## ordered In0.5Ga4.5Sn (P4/mmm)
r2SCAN results
mean atoms-in-molecules (AIM) charge on In: 0.19 e
mean atoms-in-molecules (AIM) charge on Ga: -0.04 e
mean atoms-in-molecules (AIM) charge on Sn: 0.07 e